Task: estimate the r2SCAN result for hexagonal Li2O2 (space group P63/mmc).
Answer: mean electron effective mass 0.93 electron masses